{"compound": "Sc6GaAl3", "space_group": "P21/m", "method": "r2SCAN meta-GGA", "ΔEf [eV per atom]": -0.43}